Relaxed structures from a DFT study of Os on Zn's site in ZnO (P63mc)

They can include metastable forms and reference structures, such as a clean host or a free molecule. Learned potentials proposed many of the starting structures, and made any amorphous part.

A periodic cell (O150OsZn149, charge +3, net moment 1 μB), relaxed in HSE06:
300
Lattice="16.2469 0 0 -8.1234 14.0702 0 0 0 15.663" pbc="T T T"
Zn 0.01 1.882 0.003
Zn 3.279 1.892 0.034
Zn 9.722 1.89 0.027
Zn 1.653 4.708 0.034
Zn 11.347 4.705 0.024
Zn 4.873 10.289 0.027
Zn 8.123 10.289 0.025
Zn -1.63 4.723 0.055
Zn -6.473 13.111 0.055
Zn 3.219 13.115 0.053
O -0.025 1.862 1.973
O 3.247 1.879 2.001
O 6.498 1.875 1.974
O 9.749 1.879 1.996
O 13.024 1.861 1.967
O -1.625 4.691 2.013
O 1.625 4.687 2.001
O 4.874 4.69 1.975
O 8.123 4.69 1.974
O 11.371 4.687 1.993
O -3.25 7.502 1.973
O -0.001 7.502 1.974
O 3.248 7.505 1.974
O 6.498 7.504 1.974
O 9.749 7.505 1.973
O -4.876 10.319 1.973
O -1.626 10.318 1.969
O 1.625 10.319 1.975
O 4.877 10.318 1.996
O 8.12 10.319 1.993
O -6.498 13.132 2.013
O -3.252 13.133 1.974
O 0 13.133 1.975
O 3.246 13.131 2.012
O 6.499 13.163 1.967
Zn 1.629 0.94 2.613
Zn 4.883 0.933 2.611
Zn 8.116 0.934 2.61
Zn 11.367 0.941 2.604
Zn 0.004 3.756 2.613
Zn 3.262 3.76 2.622
Zn 6.499 3.752 2.602
Zn 9.737 3.759 2.619
Zn 12.99 3.754 2.606
Zn -1.626 6.585 2.618
Zn 1.624 6.577 2.611
Zn 4.874 6.567 2.602
Zn 8.123 6.566 2.601
Zn 11.372 6.574 2.608
Zn -3.248 9.381 2.599
Zn -0.003 9.382 2.6
Zn 3.242 9.376 2.61
Zn 6.498 9.367 2.619
Zn 9.754 9.376 2.608
Zn -4.858 12.184 2.618
Zn -1.625 12.191 2.6
Zn 1.608 12.185 2.618
Zn 4.874 12.189 2.604
Zn 8.121 12.188 2.606
Zn 14.62 0.937 2.676
O 1.631 0.937 4.603
O 4.879 0.934 4.592
O 8.12 0.935 4.592
O 11.365 0.936 4.593
O 0.002 3.759 4.603
O 3.251 3.753 4.602
O 6.499 3.752 4.585
O 9.748 3.752 4.599
O 12.994 3.76 4.594
O -1.625 6.573 4.598
O 1.623 6.572 4.592
O 4.873 6.567 4.585
O 8.123 6.566 4.585
O 11.373 6.571 4.59
O -3.249 9.381 4.583
O -0.002 9.381 4.583
O 3.245 9.38 4.592
O 6.498 9.38 4.599
O 9.752 9.379 4.59
O -4.869 12.191 4.598
O -1.625 12.193 4.583
O 1.62 12.192 4.598
O 4.868 12.189 4.593
O 8.128 12.187 4.594
O 14.624 0.939 4.701
Zn 0.056 1.909 5.198
Zn 3.273 1.88 5.212
Zn 6.5 1.88 5.211
Zn 9.729 1.879 5.213
Zn 12.938 1.91 5.189
Zn -1.629 4.708 5.207
Zn 1.64 4.708 5.212
Zn 4.882 4.695 5.212
Zn 8.117 4.694 5.211
Zn 11.359 4.706 5.213
Zn -3.253 7.513 5.213
Zn 0.001 7.514 5.214
Zn 3.253 7.504 5.211
Zn 6.499 7.497 5.211
Zn 9.744 7.502 5.209
Zn -4.868 10.312 5.213
Zn -1.625 10.318 5.206
Zn 1.618 10.313 5.213
Zn 4.867 10.3 5.213
Zn 8.13 10.298 5.213
Zn -6.486 13.121 5.207
Zn -3.241 13.129 5.214
Zn -0.008 13.13 5.213
Zn 3.236 13.125 5.208
Zn 6.498 13.065 5.189
O 3.257 1.879 7.204
O 6.501 1.88 7.198
O 9.746 1.877 7.204
O 12.979 1.887 7.233
O -1.629 4.694 7.203
O 1.631 4.695 7.204
O 4.876 4.692 7.198
O 8.123 4.691 7.197
O 11.369 4.692 7.205
O -3.252 7.505 7.2
O 0.001 7.505 7.202
O 3.253 7.504 7.198
O 6.499 7.503 7.197
O 9.745 7.502 7.196
O -4.875 10.316 7.2
O -1.625 10.318 7.194
O 1.625 10.317 7.201
O 4.874 10.317 7.204
O 8.123 10.315 7.205
O -6.498 13.127 7.203
O -3.249 13.133 7.202
O -0.001 13.133 7.201
O 3.249 13.133 7.204
O 6.499 13.111 7.233
Zn 14.617 0.935 7.339
O 0.016 1.886 7.257
Zn 1.675 0.915 7.802
Zn 4.889 0.935 7.816
Zn 8.114 0.936 7.815
Zn 11.335 0.923 7.817
Zn 0.005 3.807 7.802
Zn 3.262 3.76 7.816
Zn 6.5 3.755 7.816
Zn 9.737 3.757 7.816
Zn 12.989 3.792 7.817
Zn -1.627 6.587 7.816
Zn 1.63 6.581 7.816
Zn 4.877 6.566 7.816
Zn 8.121 6.565 7.815
Zn 11.368 6.577 7.814
Zn -3.246 9.383 7.815
Zn -0.004 9.384 7.816
Zn 3.243 9.374 7.815
Zn 6.498 9.369 7.816
Zn 9.755 9.371 7.814
Zn -4.857 12.183 7.816
Zn -1.624 12.19 7.816
Zn 1.61 12.186 7.816
Zn 4.842 12.17 7.817
Zn 8.153 12.168 7.817
O 1.627 0.925 9.82
O 4.875 0.935 9.807
O 8.125 0.935 9.806
O 11.379 0.93 9.825
O 3.243 3.749 9.81
O 9.753 3.747 9.81
O -0.01 3.761 9.82
O 6.498 3.752 9.804
O 13.006 3.752 9.826
O -1.625 6.567 9.81
O 1.622 6.569 9.807
O 4.873 6.566 9.804
O 8.123 6.566 9.804
O 11.374 6.567 9.806
O -3.248 9.381 9.804
O -0.002 9.381 9.805
O 3.247 9.384 9.806
O 6.497 9.387 9.81
O 9.749 9.382 9.806
O -4.874 12.194 9.81
O -1.625 12.192 9.805
O 1.625 12.194 9.81
O 4.869 12.204 9.825
O 8.127 12.202 9.826
Zn 0.068 1.916 10.241
Zn 3.281 1.885 10.425
Zn 6.502 1.88 10.419
Zn 9.721 1.883 10.426
Zn 12.909 1.926 10.377
Zn -1.63 4.723 10.437
Zn 1.649 4.714 10.425
Zn 4.881 4.694 10.424
Zn 8.118 4.693 10.423
Zn 11.35 4.711 10.423
Zn -3.254 7.514 10.422
Zn 0.002 7.515 10.424
Zn 3.254 7.505 10.419
Zn 6.498 7.498 10.423
Zn 9.743 7.502 10.419
Zn -4.868 10.31 10.422
Zn -1.625 10.318 10.426
Zn 1.617 10.312 10.424
Zn 4.866 10.292 10.426
Zn 8.13 10.288 10.423
Zn 6.498 13.032 10.377
Zn -6.474 13.112 10.437
Zn -3.24 13.129 10.424
Zn -0.009 13.129 10.423
Zn 3.222 13.117 10.44
O 14.642 0.95 10.662
O 3.253 1.883 12.417
O 6.506 1.886 12.407
O 9.762 1.879 12.418
O -1.628 4.679 12.432
O 1.633 4.69 12.417
O 4.874 4.69 12.412
O 8.127 4.689 12.411
O 11.373 4.678 12.415
O -3.259 7.499 12.411
O 0.005 7.497 12.414
O 3.261 7.506 12.407
O 6.499 7.508 12.411
O 9.74 7.5 12.407
O -4.884 10.313 12.411
O -1.627 10.317 12.414
O 1.631 10.315 12.413
O 4.883 10.329 12.418
O 8.113 10.325 12.415
O -6.511 13.135 12.432
O -3.254 13.141 12.414
O 0 13.14 12.413
O 3.253 13.135 12.434
O 13.039 1.829 12.553
O -0.027 1.861 12.619
O 6.478 13.192 12.553
Os 14.675 0.969 12.738
Zn 4.911 0.941 13.045
Zn 8.106 0.94 13.044
Zn 6.501 3.761 13.042
Zn -1.631 6.616 13.048
Zn 1.645 6.598 13.045
Zn 4.882 6.564 13.042
Zn 8.117 6.563 13.041
Zn 11.356 6.583 13.043
Zn -3.249 9.381 13.038
Zn -0.003 9.382 13.039
Zn 3.242 9.364 13.044
Zn 9.754 9.358 13.043
Zn -4.834 12.165 13.048
Zn -1.625 12.191 13.039
Zn 1.583 12.171 13.049
Zn 11.224 0.865 13.148
Zn 3.272 3.765 13.06
Zn 9.73 3.761 13.055
Zn 12.977 3.909 13.14
Zn 6.497 9.36 13.055
Zn 4.736 12.102 13.149
Zn 8.249 12.098 13.14
Zn 1.83 0.845 13.16
Zn 0.021 3.977 13.16
O 14.615 0.934 14.77
O 4.867 0.94 15.024
O 8.129 0.939 15.024
O 3.244 3.749 15.035
O 9.752 3.749 15.031
O 6.498 3.75 15.023
O -1.625 6.561 15.024
O 1.622 6.56 15.024
O 4.872 6.567 15.023
O 8.124 6.567 15.023
O 11.374 6.56 15.022
O -3.252 9.379 15.019
O 0 9.379 15.02
O 3.252 9.385 15.024
O 6.498 9.385 15.031
O 9.743 9.385 15.022
O -4.879 12.197 15.024
O -1.626 12.196 15.02
O 1.626 12.195 15.025
O 1.625 0.93 15.078
O 11.372 0.929 15.078
O -0.007 3.756 15.078
O 13.004 3.754 15.069
O 4.866 12.199 15.078
O 8.128 12.199 15.069
Zn 6.5 1.878 15.658
Zn 12.993 1.879 15.653
Zn 4.882 4.695 15.658
Zn 8.117 4.694 15.657
Zn -3.254 7.511 15.658
Zn 0.002 7.511 15.659
Zn 3.251 7.505 15.658
Zn 6.499 7.497 15.657
Zn 9.746 7.503 15.656
Zn -4.871 10.312 15.658
Zn -1.626 10.318 15.65
Zn 1.619 10.312 15.659
Zn -3.243 13.131 15.659
Zn -0.008 13.131 15.659
Zn 6.499 13.128 15.654

A periodic cell (O150OsZn149, charge +2), relaxed in HSE06:
300
Lattice="16.2469 0 0 -8.1234 14.0702 0 0 0 15.663" pbc="T T T"
Zn 3.266 1.887 0.019
Zn 9.731 1.887 0.019
Zn -1.625 4.713 0.036
Zn 1.642 4.699 0.019
Zn 11.355 4.699 0.019
Zn 4.875 10.298 0.019
Zn 8.122 10.298 0.019
Zn -6.479 13.121 0.036
Zn 3.229 13.121 0.036
O -0.021 1.864 1.97
O 3.249 1.879 1.993
O 6.498 1.876 1.977
O 9.747 1.879 1.993
O 13.018 1.864 1.97
O -1.625 4.693 2.004
O 1.627 4.689 1.993
O 4.874 4.69 1.977
O 8.122 4.69 1.977
O 11.37 4.689 1.993
O -3.25 7.504 1.976
O 0 7.504 1.976
O 3.249 7.504 1.977
O 6.498 7.503 1.977
O 9.748 7.504 1.977
O -4.875 10.318 1.976
O -1.625 10.318 1.972
O 1.625 10.318 1.976
O 4.876 10.316 1.993
O 8.121 10.316 1.993
O -6.496 13.131 2.004
O -3.25 13.133 1.976
O 0 13.133 1.976
O 3.246 13.131 2.004
O 6.498 13.156 1.97
Zn 1.626 0.941 2.598
Zn 4.879 0.935 2.608
Zn 8.117 0.935 2.608
Zn 11.371 0.941 2.598
Zn 0.004 3.752 2.598
Zn 3.258 3.757 2.615
Zn 6.498 3.752 2.603
Zn 9.739 3.757 2.615
Zn 12.993 3.752 2.598
Zn -1.625 6.58 2.613
Zn 1.624 6.573 2.608
Zn 4.874 6.566 2.603
Zn 8.123 6.566 2.603
Zn 11.373 6.573 2.608
Zn -3.248 9.381 2.601
Zn -0.002 9.381 2.601
Zn 3.243 9.377 2.608
Zn 6.498 9.37 2.615
Zn 9.754 9.377 2.608
Zn -4.862 12.187 2.613
Zn -1.625 12.192 2.601
Zn 1.612 12.187 2.613
Zn 4.876 12.191 2.598
Zn 8.121 12.191 2.598
Zn 14.622 0.938 2.656
O 1.632 0.937 4.59
O 4.877 0.935 4.592
O 8.12 0.935 4.592
O 11.365 0.937 4.59
O 0.002 3.759 4.59
O 3.25 3.753 4.598
O 6.498 3.752 4.588
O 9.747 3.753 4.598
O 12.994 3.759 4.59
O -1.625 6.572 4.596
O 1.623 6.571 4.592
O 4.873 6.566 4.588
O 8.123 6.566 4.588
O 11.374 6.571 4.592
O -3.249 9.381 4.586
O -0.002 9.381 4.586
O 3.244 9.379 4.592
O 6.498 9.379 4.598
O 9.752 9.379 4.592
O -4.87 12.191 4.596
O -1.625 12.193 4.586
O 1.62 12.191 4.596
O 4.869 12.188 4.59
O 8.128 12.188 4.59
O 14.622 0.938 4.677
Zn 0.048 1.904 5.186
Zn 3.265 1.879 5.211
Zn 6.498 1.879 5.212
Zn 9.731 1.879 5.211
Zn 12.949 1.904 5.186
Zn -1.625 4.702 5.205
Zn 1.635 4.703 5.211
Zn 4.879 4.693 5.213
Zn 8.118 4.693 5.213
Zn 11.362 4.703 5.211
Zn -3.251 7.511 5.214
Zn 0.001 7.511 5.214
Zn 3.251 7.503 5.212
Zn 6.498 7.498 5.213
Zn 9.745 7.503 5.212
Zn -4.869 10.314 5.214
Zn -1.625 10.318 5.21
Zn 1.619 10.314 5.214
Zn 4.868 10.303 5.211
Zn 8.129 10.303 5.211
Zn -6.488 13.126 5.205
Zn -3.243 13.13 5.214
Zn -0.007 13.13 5.214
Zn 3.238 13.126 5.205
Zn 6.498 13.076 5.186
O 0.015 1.885 7.225
O 3.252 1.878 7.201
O 6.498 1.879 7.199
O 9.744 1.878 7.201
O 12.982 1.885 7.225
O -1.625 4.69 7.199
O 1.628 4.692 7.201
O 4.875 4.691 7.2
O 8.122 4.691 7.2
O 11.369 4.692 7.201
O -3.25 7.504 7.202
O 0 7.504 7.202
O 3.251 7.503 7.199
O 6.498 7.503 7.2
O 9.745 7.503 7.199
O -4.875 10.318 7.202
O -1.625 10.318 7.197
O 1.625 10.318 7.202
O 4.874 10.314 7.201
O 8.123 10.314 7.201
O -6.499 13.132 7.199
O -3.25 13.133 7.202
O -0.001 13.133 7.202
O 3.249 13.132 7.199
O 6.498 13.115 7.225
Zn 14.622 0.938 7.393
Zn 1.658 0.925 7.818
Zn 4.882 0.937 7.818
Zn 8.114 0.937 7.818
Zn 11.339 0.925 7.818
Zn 0.005 3.788 7.818
Zn 3.257 3.756 7.819
Zn 6.498 3.754 7.82
Zn 9.74 3.756 7.819
Zn 12.992 3.788 7.818
Zn -1.625 6.578 7.82
Zn 1.627 6.574 7.818
Zn 4.875 6.565 7.82
Zn 8.121 6.565 7.82
Zn 11.369 6.574 7.818
Zn -3.247 9.382 7.82
Zn -0.003 9.382 7.82
Zn 3.244 9.373 7.818
Zn 6.498 9.371 7.819
Zn 9.753 9.373 7.818
Zn -4.864 12.188 7.82
Zn -1.625 12.191 7.82
Zn 1.614 12.188 7.82
Zn 4.845 12.172 7.818
Zn 8.151 12.172 7.818
O 1.629 0.932 9.815
O 4.875 0.936 9.808
O 8.122 0.936 9.808
O 11.368 0.932 9.815
O 3.245 3.75 9.811
O 9.751 3.75 9.811
O -0.003 3.759 9.815
O 6.498 3.752 9.807
O 13 3.759 9.815
O -1.625 6.564 9.812
O 1.623 6.568 9.808
O 4.873 6.566 9.807
O 8.123 6.566 9.807
O 11.374 6.568 9.808
O -3.249 9.381 9.808
O -0.002 9.381 9.808
O 3.246 9.38 9.808
O 6.498 9.384 9.811
O 9.75 9.38 9.808
O -4.876 12.195 9.812
O -1.625 12.193 9.808
O 1.626 12.195 9.812
O 4.866 12.193 9.815
O 8.13 12.193 9.815
Zn 0.079 1.922 10.389
Zn 3.273 1.882 10.43
Zn 6.498 1.879 10.426
Zn 9.724 1.882 10.43
Zn 12.918 1.922 10.389
Zn -1.625 4.708 10.44
Zn 1.641 4.708 10.43
Zn 4.878 4.693 10.428
Zn 8.119 4.693 10.428
Zn 11.356 4.708 10.43
Zn -3.251 7.51 10.428
Zn 0.001 7.51 10.428
Zn 3.252 7.503 10.426
Zn 6.498 7.499 10.428
Zn 9.745 7.503 10.426
Zn -4.87 10.314 10.428
Zn -1.625 10.318 10.43
Zn 1.619 10.314 10.428
Zn 4.867 10.295 10.43
Zn 8.13 10.295 10.43
Zn 6.498 13.04 10.389
Zn -6.484 13.123 10.44
Zn -3.244 13.13 10.428
Zn -0.006 13.13 10.428
Zn 3.233 13.123 10.44
O 14.622 0.938 10.598
O 3.242 1.879 12.42
O 6.498 1.882 12.414
O 9.754 1.879 12.42
O -1.625 4.677 12.433
O 1.623 4.683 12.42
O 4.872 4.689 12.415
O 8.124 4.689 12.415
O 11.373 4.683 12.42
O -3.253 7.499 12.417
O 0.003 7.499 12.417
O 3.254 7.501 12.414
O 6.498 7.505 12.415
O 9.743 7.501 12.414
O -4.881 10.318 12.417
O -1.625 10.318 12.417
O 1.631 10.318 12.417
O 4.879 10.323 12.42
O 8.117 10.323 12.42
O -6.511 13.139 12.433
O -3.252 13.138 12.416
O 0.002 13.138 12.416
O 3.26 13.139 12.433
O 0.003 1.878 12.51
O 12.994 1.878 12.51
O 6.498 13.129 12.51
Os 14.622 0.938 12.718
Zn 4.89 0.94 13.047
Zn 8.107 0.94 13.047
Zn 6.498 3.757 13.044
Zn -1.625 6.593 13.048
Zn 1.634 6.579 13.047
Zn 4.878 6.564 13.044
Zn 8.119 6.564 13.044
Zn 11.363 6.579 13.047
Zn -3.249 9.381 13.041
Zn -0.001 9.381 13.041
Zn 3.243 9.365 13.047
Zn 9.754 9.365 13.047
Zn -4.851 12.181 13.048
Zn -1.625 12.193 13.041
Zn 1.601 12.181 13.048
Zn 1.732 0.893 13.127
Zn 11.265 0.893 13.126
Zn 3.263 3.76 13.055
Zn 9.734 3.76 13.055
Zn 0.015 3.867 13.126
Zn 12.982 3.867 13.126
Zn 6.498 9.365 13.055
Zn 4.781 12.123 13.126
Zn 8.215 12.123 13.127
O 14.622 0.938 14.84
O 4.87 0.94 15.028
O 8.127 0.94 15.028
O 3.247 3.751 15.033
O 6.498 3.751 15.027
O 9.75 3.751 15.033
O -1.625 6.564 15.027
O 1.624 6.562 15.028
O 4.873 6.567 15.027
O 8.124 6.567 15.027
O 11.373 6.562 15.028
O -3.251 9.38 15.024
O 0.001 9.38 15.024
O 3.252 9.383 15.028
O 6.498 9.383 15.033
O 9.744 9.383 15.028
O -4.876 12.195 15.027
O -1.625 12.195 15.024
O 1.626 12.195 15.027
O 1.625 0.933 15.07
O 11.371 0.933 15.07
O -0.004 3.755 15.07
O 13.001 3.755 15.07
O 4.869 12.196 15.07
O 8.128 12.196 15.07
Zn -0.019 1.865 15.643
Zn 13.016 1.865 15.643
Zn 6.498 13.154 15.643
Zn 6.498 1.877 15.658
Zn 4.879 4.693 15.658
Zn 8.118 4.693 15.658
Zn -3.252 7.508 15.657
Zn 0.002 7.508 15.657
Zn 3.25 7.503 15.658
Zn 6.498 7.498 15.658
Zn 9.747 7.503 15.658
Zn -4.872 10.314 15.657
Zn -1.625 10.318 15.652
Zn 1.622 10.314 15.657
Zn -3.245 13.132 15.658
Zn -0.005 13.132 15.657

A periodic cell (O150OsZn149, charge +1, net moment 3 μB), relaxed in HSE06:
300
Lattice="16.2469 0 0 -8.1234 14.0702 0 0 0 15.663" pbc="T T T"
Zn 3.269 1.89 0.006
Zn -1.635 4.72 0.027
Zn 1.648 4.711 0.024
Zn -3.26 7.515 -0.001
Zn -0.005 7.515 0.002
Zn 3.251 7.502 0.004
Zn 1.612 10.316 0.002
Zn 4.867 10.287 0.024
Zn 8.121 10.293 0.006
Zn -6.498 13.131 0.006
Zn -0.016 13.135 -0.001
Zn 3.217 13.125 0.027
O 13.036 1.853 1.919
O -0.009 1.87 1.964
O 3.255 1.881 1.988
O 6.504 1.876 1.98
O 9.756 1.875 1.98
O -1.624 4.699 2.003
O 1.635 4.695 2.001
O 4.88 4.69 1.979
O 8.129 4.687 1.976
O 11.377 4.683 1.98
O -3.253 7.507 1.982
O -0.002 7.507 1.986
O 3.251 7.503 1.987
O 6.501 7.498 1.979
O 9.75 7.499 1.98
O -4.879 10.32 1.98
O -1.631 10.321 1.98
O 1.62 10.317 1.986
O 4.875 10.307 2.001
O 8.121 10.31 1.988
O -6.501 13.133 1.987
O -3.254 13.135 1.98
O -0.005 13.133 1.982
O 3.242 13.126 2.003
O 6.499 13.142 1.964
Zn 1.631 0.94 2.59
Zn 4.882 0.938 2.606
Zn 8.129 0.938 2.603
Zn 11.39 0.945 2.569
Zn 14.63 0.933 2.627
Zn 13 3.732 2.569
Zn 0.004 3.756 2.589
Zn 3.262 3.756 2.614
Zn 6.505 3.752 2.603
Zn 9.749 3.751 2.603
Zn -1.629 6.579 2.613
Zn 1.623 6.576 2.613
Zn 4.877 6.564 2.607
Zn 8.126 6.56 2.603
Zn 11.375 6.56 2.603
Zn -3.254 9.383 2.605
Zn -0.008 9.384 2.607
Zn 3.24 9.376 2.613
Zn 6.501 9.366 2.614
Zn 9.751 9.372 2.606
Zn -4.872 12.193 2.607
Zn -1.63 12.196 2.605
Zn 1.611 12.19 2.613
Zn 4.873 12.188 2.589
Zn 8.124 12.186 2.59
O 1.636 0.936 4.584
O 4.88 0.937 4.591
O 8.127 0.937 4.589
O 11.375 0.937 4.567
O 14.63 0.933 4.649
O 9.753 3.749 4.59
O 12.999 3.75 4.567
O 0.005 3.759 4.585
O 3.254 3.753 4.598
O 6.503 3.752 4.589
O -1.627 6.571 4.597
O 1.623 6.573 4.596
O 4.875 6.565 4.592
O 8.125 6.562 4.589
O 11.375 6.563 4.589
O -3.252 9.382 4.59
O -0.005 9.383 4.592
O 3.242 9.378 4.596
O 6.5 9.375 4.598
O 9.752 9.374 4.591
O -4.874 12.194 4.593
O -1.628 12.195 4.59
O 1.619 12.193 4.597
O 4.87 12.186 4.585
O 8.13 12.184 4.584
Zn 0.045 1.901 5.178
Zn 3.266 1.879 5.212
Zn 6.505 1.877 5.212
Zn 9.747 1.873 5.206
Zn 12.963 1.896 5.175
Zn -1.629 4.696 5.198
Zn 1.635 4.701 5.208
Zn 4.883 4.691 5.217
Zn 8.128 4.687 5.213
Zn 11.374 4.691 5.206
Zn -3.253 7.509 5.215
Zn -0.002 7.51 5.217
Zn 3.253 7.502 5.216
Zn 6.502 7.495 5.217
Zn 9.75 7.497 5.212
Zn -4.874 10.316 5.215
Zn -1.629 10.32 5.214
Zn 1.618 10.316 5.217
Zn 4.869 10.303 5.208
Zn 8.129 10.302 5.212
Zn -6.493 13.128 5.207
Zn -3.248 13.132 5.215
Zn -0.007 13.132 5.215
Zn 3.241 13.132 5.198
Zn 6.5 13.08 5.178
O 0.017 1.886 7.214
O 3.255 1.88 7.201
O 6.505 1.877 7.198
O 9.76 1.872 7.196
O 12.997 1.876 7.202
O -1.628 4.689 7.189
O 1.631 4.695 7.196
O 4.88 4.689 7.203
O 8.131 4.685 7.2
O 11.382 4.681 7.196
O -3.253 7.506 7.2
O -0.003 7.506 7.202
O 3.253 7.502 7.201
O 6.502 7.499 7.203
O 9.75 7.497 7.198
O -4.88 10.321 7.201
O -1.63 10.321 7.2
O 1.621 10.319 7.202
O 4.873 10.309 7.196
O 8.122 10.31 7.201
O -6.506 13.136 7.199
O -3.255 13.136 7.201
O -0.004 13.134 7.2
O 3.248 13.135 7.189
O 6.498 13.111 7.214
Zn 14.632 0.932 7.419
Zn 1.657 0.931 7.826
Zn 4.885 0.94 7.821
Zn 8.128 0.939 7.82
Zn 11.362 0.927 7.835
Zn 9.753 3.749 7.823
Zn 0.004 3.791 7.814
Zn 3.256 3.758 7.825
Zn 6.505 3.752 7.824
Zn 13.001 3.766 7.835
Zn -1.629 6.573 7.82
Zn 1.625 6.575 7.82
Zn 4.876 6.564 7.825
Zn 8.126 6.56 7.824
Zn 11.373 6.561 7.82
Zn -3.253 9.382 7.822
Zn -0.007 9.384 7.825
Zn 3.241 9.375 7.82
Zn 6.496 9.37 7.825
Zn 9.751 9.368 7.821
Zn -4.872 12.192 7.824
Zn -1.629 12.196 7.822
Zn 1.616 12.193 7.82
Zn 4.842 12.171 7.814
Zn 8.145 12.169 7.826
O 1.643 0.945 9.816
O 4.884 0.941 9.808
O 8.137 0.939 9.806
O 11.406 0.93 9.816
O 9.763 3.743 9.809
O 13.021 3.726 9.816
O 0.004 3.785 9.8
O 3.247 3.758 9.814
O 6.504 3.752 9.81
O -1.631 6.571 9.807
O 1.618 6.581 9.805
O 4.873 6.566 9.811
O 8.126 6.56 9.81
O 11.378 6.553 9.806
O -3.259 9.386 9.808
O -0.013 9.387 9.81
O 3.232 9.378 9.805
O 6.492 9.379 9.814
O 9.75 9.369 9.808
O -4.889 12.202 9.811
O -1.636 12.199 9.808
O 1.617 12.196 9.807
O 4.847 12.174 9.8
O 8.126 12.174 9.816
Zn 3.283 1.888 10.442
Zn 6.513 1.877 10.433
Zn 9.758 1.87 10.44
Zn 0.117 1.965 10.429
Zn 1.642 4.723 10.442
Zn 4.883 4.692 10.436
Zn 8.134 4.684 10.433
Zn 11.382 4.684 10.44
Zn -3.257 7.512 10.43
Zn -0.008 7.514 10.434
Zn 3.249 7.504 10.43
Zn 6.501 7.495 10.436
Zn 9.754 7.491 10.433
Zn -4.881 10.322 10.433
Zn -1.636 10.324 10.434
Zn 1.611 10.319 10.434
Zn 4.854 10.286 10.442
Zn 8.129 10.283 10.442
Zn 6.48 12.986 10.429
Zn -6.505 13.135 10.444
Zn -3.257 13.135 10.433
Zn -0.011 13.134 10.43
Zn 12.969 1.892 10.515
Zn -1.629 4.71 10.451
Zn 3.23 13.125 10.451
O 14.724 0.879 10.61
O 3.24 1.886 12.426
O 6.492 1.88 12.418
O 9.737 1.872 12.421
O -1.648 4.742 12.431
O 1.644 4.741 12.424
O 4.876 4.69 12.42
O 8.127 4.687 12.418
O 11.37 4.701 12.421
O -3.272 7.529 12.416
O -0.009 7.519 12.422
O 3.253 7.501 12.415
O 6.499 7.502 12.42
O 9.741 7.507 12.418
O -4.897 10.332 12.418
O -1.644 10.329 12.42
O 1.607 10.318 12.422
O 4.839 10.275 12.424
O 8.109 10.32 12.426
O -6.527 13.148 12.428
O -3.274 13.144 12.418
O -0.033 13.139 12.416
O 3.192 13.125 12.431
O 12.934 1.912 12.492
O 0.07 2.108 12.504
O 6.332 12.955 12.504
Os 14.872 0.793 12.728
Zn 4.874 0.947 13.049
Zn 8.112 0.941 13.048
Zn 9.752 3.749 13.042
Zn 6.502 3.755 13.044
Zn 4.875 6.565 13.045
Zn 8.122 6.561 13.044
Zn 11.363 6.574 13.048
Zn -3.271 9.399 13.046
Zn -0.024 9.393 13.048
Zn 9.74 9.375 13.049
Zn -4.886 12.2 13.048
Zn -1.652 12.202 13.046
Zn 1.65 0.941 13.086
Zn 11.345 0.926 13.076
Zn 3.249 3.768 13.052
Zn 12.994 3.781 13.076
Zn -0.002 3.96 13.137
Zn -1.65 6.621 13.054
Zn 1.626 6.61 13.057
Zn 3.211 9.356 13.057
Zn 6.484 9.372 13.052
Zn 4.692 12.091 13.137
Zn 1.564 12.188 13.054
Zn 8.133 12.17 13.086
O 14.711 0.886 14.823
O 4.878 0.943 15.033
O 8.13 0.939 15.033
O 9.756 3.747 15.028
O 3.25 3.76 15.036
O 6.503 3.752 15.03
O -1.631 6.582 15.038
O 1.62 6.577 15.04
O 4.871 6.567 15.031
O 8.125 6.562 15.03
O 11.375 6.559 15.033
O -3.26 9.387 15.031
O -0.012 9.386 15.033
O 3.237 9.378 15.04
O 6.492 9.375 15.036
O 9.745 9.373 15.033
O -4.882 12.198 15.031
O -1.637 12.199 15.031
O 1.608 12.191 15.038
O 1.643 0.942 15.053
O 11.387 0.922 15.057
O 13.018 3.747 15.057
O 0.001 3.784 15.093
O 4.847 12.176 15.093
O 8.129 12.176 15.053
Zn 13.059 1.84 15.562
Zn 0.014 1.884 15.633
Zn 6.498 13.115 15.633
Zn 6.507 1.878 15.658
Zn 9.756 1.876 15.658
Zn 4.884 4.692 15.657
Zn 8.131 4.685 15.653
Zn 11.376 4.682 15.658
Zn 6.501 7.494 15.657
Zn 9.75 7.495 15.658
Zn -4.883 10.321 15.659
Zn -1.636 10.324 15.658
Zn -3.257 13.137 15.659
